Calculated properties

InGa<sub>3</sub>PSb<sub>3</sub> (Pmm2) was studied in vdW-DF3-opt1, where its ΔH<sub>f</sub> equals -0.1 eV per atom.